DFT results

Task: estimate the DFT (r2SCAN) result for Nb₄VMo₃ (Pmmm, #47).
Answer: Nb 4d partial density of states at the Fermi level per eV per Nb atom 0.58, V 3d partial density of states at the Fermi level per eV per V atom 1.19 and Mo 4d partial density of states at the Fermi level per eV per Mo atom 0.59